{"formula": "Zr2AlSi", "sg": "Amm2", "case": "(001) surface", "xc": "r2SCAN", "r²SCAN adsorption energy of H [eV]": -0.70}